Simulation summary

[r²SCAN] zinc-blende BP (F-43m), interstitial As, charge +1: distance between As and its 2nd closest neighboring P atom = 2.45 angstrom, k_stretch(As–P) for the 2nd closest P atom to As = 5.9 eV/Å²